First-principles data

monoclinic Ag2Al2SeS3 (C2, no. 5) by WC (remark: doubtful: it includes the strain energy of another functional's geometry) => enthalpy of mixing ΔH_mix from the I-42d end members AgAlS2 and AgAlSe2 2.917 meV per atom